Calculations on substitutional iron on the aluminum site (Fe(Al)) in wurtzite AlN (charge -1, spin 2, about Cs symmetry, nucleus: Al with 4 N at 1.84 to 1.91 Å, 3.09 Å from the atom with the most spin) with r2SCAN on HSE06 geometries (remark: the isotropic part lacks core polarization) yield a ²⁷Al Fermi contact coupling A_iso of 2.27 MHz and a b(²⁷Al) = (A∥ − A_iso)/2 of 0.62 MHz.